DFT results

When Sb2ScAlO6 (space group R3m) is calculated with Hartree-Fock, the formation energy referenced to the R3m phases of SbAlO3 and SbScO3 is 27.90 meV per atom.